First-principles data

Task: estimate the r²SCAN+rVV10 result for a C atom (in C5HF6O2; bonded to 3 F and C; one of 2 alike) of reacted hexafluoroacetylacetone (enol) (split into C5HF6O2 (on Cu) and H (on O)) on clean (111) surface of Cu2O (coverage 0.81 per nm²) (remark: another termination may be more stable; the surface is metastable, as it has a lower form; includes a rearrangement of the slab; other products may be lower).
Answer: shortest bond length C-F 1.33 Å, longest bond length C-F 1.35 Å, bond length C-C 1.54 Å and height above the adsorbate-free surface's top heavy atom 2.8 Å